First-principles data

When the vacancy–vacancy complex (V_N–V_Si) in β-Si3N4 (on the N site with 3 Si neighbours at a mean 1.74 Å, net spin 0 μB at charge -1 and 1 μB at charge -2, in a metastable form at charge -2) is calculated with DD-r2SCAN (remark: one charge is never the lowest (negative U)), the mass-weighted displacement ΔQ between the charge states (-1/-2) is 4.28 amu^½ Å and the largest displacement of an atom between the charge states (-1/-2) is 0.95 Å.
We ran HSE06 on vacant N site near the boundary between SiO2 and GaN(1-100) (0.6 Å into the GaN from interface 2, at a site bonded to 3 Ga + 1 Si) (remark: one site in one model; the defect moves or rebonds away from this site; includes a wider rearrangement of the stack; not converged with the cell's size; this method missed its lab check; includes rebonding) and found that its mass-weighted displacement ΔQ between the charge states (+3/+1) is 20.7 amu^½ Å.
We ran HISS on Hf on Si's site next to a vacancy of O in alpha-quartz SiO2 in P3221 (net spin 0 μB at charge +2 and 1 μB at charge +1, in a metastable form at charge +1) (remark: it has rearranged away from the named sites; one charge is never the lowest (negative U); an unsure charge correction) and found that its mass-weighted displacement ΔQ between the charge states (+2/+1) is 24.11 amu^½ Å and its largest displacement of an atom between the charge states (+2/+1) is 1.71 Å.
We ran HISS on a substitutional Mo impurity at the Si site in 4H-SiC (on the quasi-cubic site of Si, net spin 1 μB at charge +1 and 2 μB at charge 0) and found that its mass-weighted displacement ΔQ between the charge states (+1/0) is 0.64 amu^½ Å and its largest displacement of an atom between the charge states (+1/0) is 0.06 Å.